First-principles data

rhenium lead manganese oxide Re$_{6}$Pb$_{2}$MnO$_{18}$ (R$\bar{3}$m, #166)
functional: PBE+U
largest on-site spin moment: 4.750 μB